Computed values

Calculations on tetragonal CoTiNi$_{2}$N (P4/mmm, no. 123) with AM05 yield a magnetic moment of 0.00 μB per atom.
With r2SCAN meta-GGA, we obtain for rhombohedral Zr$_{2}$Cu$_{3}$Si (R$\bar{3}$m, no. 166) a magnetic moment of 0.36 μB per atom.
With SCAN, we obtain for HfV3C2N2 (P3m1) (on the lattice of HfTa3C2N2) a magnetic moment of 0.45 μB per atom.
Calculations on rhombohedral CoCrF$_{6}$ (R$\bar{3}$, no. 148) with HSE06 hybrid DFT (remark: not the ground state) yield a magnetic moment of 0.87 μB per atom.